First-principles data

- AlCu in R-3m, (10-10) slab, 4.0 Å thick film: PBEsol density of states N(E) averaged over approximately EF ± 0.2 eV 0.475 states/eV per atom
- D022 niobium trialuminide, (100) slab, 7.7 Å thick film: r2SCAN density of states N(E) averaged over approximately EF ± 0.2 eV 0.534 states/eV per atom
- titanium aluminide in Pmmm: LDA density of states N(E) averaged over approximately EF ± 0.2 eV 0.968 states/eV per atom
- TiVSi4 in F222: PBE density of states N(E) averaged over approximately EF ± 0.2 eV 0.338 states/eV per atom
- ZnAl2 in P-3m1, (10-10) surface, 7.3 Å film: PBE+D3 density of states N(E) averaged over approximately EF ± 0.2 eV 0.427 states/eV per atom
- PbSiGe2 in R3m: PBE density of states N(E) averaged over approximately EF ± 0.2 eV 0.160 states/eV per atom, Fermi-surface average of vF 6.133 10⁵ m/s
- Hf3AlN in Cmcm, (110) slab, 12.6 Å thick film: PBEsol density of states N(E) averaged over approximately EF ± 0.2 eV 0.747 states/eV per atom
- CuBiOTe in P4/nmm: PBE (remark: doubtful) density of states N(E) averaged over approximately EF ± 0.2 eV 0.075 states/eV per atom